- diamond cubic Si (Fd-3m), S on Si's site next to interstitial N, charge +1, Cs symmetry: PBEsol at r²SCAN's lattice N–Si separation averaged over 3 neighbours of the defect's nitrogen atom (64-site supercell, single-k-point sampling) 1.740 angstrom, S–Si separation averaged over 3 neighbours of the defect's sulfur atom (64-site supercell, single-k-point sampling) 2.330 angstrom